Crystal; Symmetry; Case; Method; Remark; Result
intermetallic Y₂Pd₂Cu₃(100) surface; #12; 4.4 Å thick film; SG4; -; work function φ 3.1 eV
NbVGe₂Sb₂; #99; Sc_Nb, on 1 of 4 sublattice sites; DFT-PBEsol; -; ΔE_sub -0.6 eV
SnGe₅Si₈; #160; neutral Sn_Ge (site 1 of 5), 42 atoms/cell; DFT-PBEsol; -; DOS within ~0.4 eV of E_F 0.107 states/eV per atom
Ti₄SnTe₈ (titanium tin telluride); #216; (001)-oriented surface, 5.6 Å thick film; HSEsol; -; net magnetic moment μ 0.2 μ_B/atom
Sc₂SbTe(110) surface; #123; 11.6 Å thick film; DFT (LDA); -; work function φ 4.0 eV
BaGaP2O8; P-3; Ge substituting for P, 1 in 6; hybrid DFT (HSE06); -; DOS within ~0.4 eV of E_F 0.541 states/eV per atom
arsenopyrite-type FeAsTe(010) surface; -; 6.0 Å thick film; hybrid DFT (HSE06); -; E_vac − E_CBM 4.5 eV
intermetallic ZrNbW₄; #216; Hf_Zr, on 1 of 4 sublattice sites; DFT-PBEsol; -; ΔE_sub -0.1 eV
intermetallic SrLaAgIn(110) surface; #216; 5.5 Å thick film; r2SCAN+SOC; -; work function φ 2.9 eV
Zr₃SeTe₅; #156; -; HSE06+D3(BJ); -; DOS within ~0.4 eV of E_F 0.154 states/eV per atom
Co₄Se₄Br₃Cl; #1; -; DFT (LDA); -; electron effective mass m* 0.48 m_0
intermetallic Ca₄Ga₂Al(10-11) surface; #166; 4.4 Å thick film; PBEsol+D3(BJ); -; DOS within ~0.2 eV of E_F 1.135 states/eV per atom
Rb₂NaLaF₆ (rubidium sodium lanthanum fluoride); #87; (100)-oriented surface, 6.3 Å thick film; DFT-PBEsol; -; E_vac − E_CBM 1.5 eV
La₈SiBi₅; #82; neutral Vac_La (8-fold site), 28-atom supercell, referenced to the pure elements; DFT (r2SCAN); -; formation energy E_f 1.8 eV
beta1-K₂ThF₆; -; O_F (10-fold site), O doping level: 8.33%; hybrid DFT (HSE06); -; "unit-cell edge length a 6.683 Å; c-axis lattice parameter 3.833 Å; mean distance between the dopant and its 10 nearest neighbours 2.658 Å; volumetric strain based on volume per atom 1.278 %"
intermetallic Pu₂Pd₂In(101) surface; #127; 6.9 Å thick film; DFT (LDA); not the ground state; work function φ 3.5 eV
zinc-blende CdSe; F-43m; Ti substituting for Cd, 1 in 16; GAM; -; "total magnetic moment per cell 1.927 μB; largest local spin magnetic moment μ_spin 1.538 μB"
intermetallic Rh₂Pt₄In₃Sn₅; #6; -; DFT (r2SCAN); doubtful: the k-mesh, or the interpolation on it, may be too coarse; "unit-cell edge length a 7.281 Å; lattice parameter b 4.154 Å"
Ba3Zn4Ge2; C2/m; -; PET-MAD-S 1.6 (machine-learned potential); -; "Voigt–Reuss–Hill shear modulus 22.98 GPa; aggregate Young's modulus Y (VRH) 57.42 GPa; Poisson's ratio (Hill) 0.249; speed of sound (longitudinal, polycrystalline) 3.557 km/s; transverse sound velocity v_t of the polycrystalline aggregate 2.056 km/s; elastic Debye temperature θ_D 224.3 K"
CaPd3V4O12; Im-3; Ga substituting for V, 1 in 8; WC; -; "DOS within ~0.4 eV of E_F 0.460 states/eV per atom; DOS spin polarization near E_F 44.87 %; total magnetic moment per cell 5.743 μB; largest local spin magnetic moment μ_spin 0.891 μB"
BaCeN₂ (barium cerium nitride); #194; (11-20)-oriented surface, 9.1 Å thick film; DFT-PBEsol; -; E_vac − E_CBM 1.3 eV
H₂MoO₃Cl₂; #31; Ta_Mo, on 1 of 4 sublattice sites; rev-vdW-DF2; -; "total magnetic moment per cell 1 μB; largest local spin magnetic moment μ_spin 0.515 μB"
CaPd2Sn; P63/mmc; (10-10) surface, 3.9 Å film; HSE12; doubtful: it includes the strain energy of another functional's geometry; E_surf 1.2 J m⁻²
In₄Ga₂As₅Sb; #3; neutral Vac_Ga, 24 atoms/cell; DFT (r2SCAN); -; theoretical E_gap (HOMO-LUMO) 0.000 eV